First-principles data

## MnKAs [#129]
r2SCAN+rVV10 results
magnetic moment per atom: 0.0 μB/atom

## KBa3SrBi3 [P6322]
r2SCAN+rVV10 results
magnetic moment per atom: 0.0 μB/atom

## Mg₃Si₆P₈ [#212]
r2SCAN+rVV10 results
magnetic moment per atom: 0.0 μB/atom

## MgZrCu2 [Fm-3m]
r²SCAN results
magnetic moment per atom: 0.0 μB/atom

## LiMgCd [P3m1]
r²SCAN results
magnetic moment per atom: 0.0 μB/atom

## Li3IrSi [R3m]
r²SCAN results
magnetic moment per atom: 0.0 μB/atom

## CdLiPS₄ [#82]
r²SCAN results
magnetic moment per atom: 0.0 μB/atom

## YK₂SbSe₄ [#10]
r2SCAN+rVV10 results
magnetic moment per atom: 0.0 μB/atom

## Ga₂SiF₆ [#225]
HSE06+D3 results
magnetic moment per atom: 0.0 μB/atom

## Mg₂CaN₂ [#164]
HSE06 results
magnetic moment per atom: 0.0 μB/atom

## In₂PtMg [#225]
r²SCAN results
magnetic moment per atom: 0.0 μB/atom

## InNbTe2 [P-6m2]
vdW-DF3-opt2 results
magnetic moment per atom: 0.0 μB/atom

## Cs2AgSbBr6 [P-3m1]
r2SCAN+rVV10 results
magnetic moment per atom: 0.0 μB/atom

## RuNi₂Y₄I₂ [#164]
r2SCAN+rVV10 results
magnetic moment per atom: 0.0 μB/atom

## Mg2Zn3Se5 [R3m]
r²SCAN results
magnetic moment per atom: 0.0 μB/atom

## Bi₃AsTe₃Se₃ [#156]
r2SCAN+D4 results
magnetic moment per atom: 0.0 μB/atom

## OsV₂Si [#216]
r²SCAN results
magnetic moment per atom: 0.5 μB/atom

## KSbS₂ [#15]
HSE06 results
magnetic moment per atom: 0.0 μB/atom

## CdCs₃H₅ [#140]
r2SCAN+rVV10 results
magnetic moment per atom: 0.0 μB/atom

## Re₂RbCsO₈ [#82]
r²SCAN results
magnetic moment per atom: 0.0 μB/atom

## β-Zr [#229]
r²SCAN results
magnetic moment per atom: 0.0 μB/atom

## Ba₂OS [#129]
rev-vdW-DF2 results
magnetic moment per atom: 0.0 μB/atom

## BiPbK [#187]
r²SCAN results
magnetic moment per atom: 0.0 μB/atom

## CsBO₂ [#36]
r²SCAN results
magnetic moment per atom: 0.0 μB/atom

## TaBaS₃ [#194]
vdW-DF-cx results
magnetic moment per atom: 0.0 μB/atom

## AlAu₂La [#225]
r²SCAN results
magnetic moment per atom: 0.0 μB/atom

## parkerite-type Bi₂Rh₃Se₂
r²SCAN results
magnetic moment per atom: 0.0 μB/atom

## MnCuTlSe₂ [#119]
r²SCAN results
magnetic moment per atom: 0.0 μB/atom

## AlInTe₃ [#9]
r²SCAN results
magnetic moment per atom: 0.0 μB/atom

## CoTa₄P [#124]
r²SCAN results
magnetic moment per atom: 0.0 μB/atom

## In₃Ta [#139]
r²SCAN results
magnetic moment per atom: 0.0 μB/atom

## Mg2CdF6 [P-31m]
r²SCAN results
magnetic moment per atom: 0.0 μB/atom